Simulation summary

Q: What does HSE06 ΔSCF on r²SCAN+rVV10 geometries give for a Ru atom (bonded to 8 C, and to Si and Ge of the surface) of intact adsorbed RuCp2 on bare Si0.5Ge0.5(100), with buckled dimers (p(2×2)) (coverage 0.82 per nm²) (remark: its lab check passed, but had no case like this; one random arrangement of the alloy; partly dissociated, with a bond stretched by over 18%; its calibration, in a metal, may not carry over; less sure for a transition metal in a compound)?
A: The BE(Ru 3d5/2) relative to E_vac of the surface prior to adsorption (single-line experimental calibration) is 285.45 eV.